crystal	space group	theory	remark	formation enthalpy [eV/atom]
MoS4W	P-6m2	DFT-PBE	doubtful: it includes the strain energy of another functional's geometry	-0.92
GeSn	P63/mmc	rev-vdW-DF2	doubtful: it includes the strain energy of another functional's geometry	0.14
Ge2O5SnZn	P3m1	optB88-vdW	-	-1.30
LiNiO4Zr	Pmc21	PBE+U	-	-2.42
AlBiSb2Te5	P3m1	SevenNet-0 (machine-learned potential)	doubtful: it includes the strain energy of another functional's geometry	-0.17
Cd4SeTe3	P3m1	RPBE	-	-0.50
GeO4Sn3	Cm	DFT (LDA)	doubtful: it includes the strain energy of another functional's geometry	-1.34
C6Ta5Ti	Cmmm	DFT-PBEsol	-	-0.75